- cubic Ca₃Cu₁₂MgO₁₆ (space group Fm-3, no. 202): DFT-HSE06 calculated VBM–CBM gap 2.32 eV